Compound  Space group  Method  Remark  Surface energy σ [J m-2]
LiTaTeO<sub>6</sub>(10-11) slab  R3  r2SCAN+rVV10  may be polar  1.81